Within DFT (LDA), layered hexagonal Al<sub>0.67</sub>Sc<sub>0.33</sub>N with its layers held flat and As on 4.17% of the anion sites (zero stress, one Al<sub>32</sub>Sc<sub>16</sub>N<sub>46</sub>As<sub>2</sub> special quasirandom structure (SQS)) (remark: not checked against measurements) is found to have an a-axis lattice constant of 3.462 Å and a lattice parameter c of 4.226 Å.
Within DFT-r2SCAN, a normal As–As bond in the vicinity of the GaAs(001)/Al<sub>2</sub>O<sub>3</sub> interface (GaAs with As termination) (1.5 Å into the GaAs from interface 2, the lower As-terminated (001) face of GaAs against Al2O3, total charge 0, reaction: As-As + H2O → As-OH + H-As) (remark: one path at one site in one model; may include a change elsewhere in the stack; not checked against measurements) is found to have a formation energy of the initial state from the neutral site and gas-phase H<sub>2</sub>O of -1.29 eV and an E<sub>FS</sub> relative to neutral site + H<sub>2</sub>O(g) of -0.15 eV.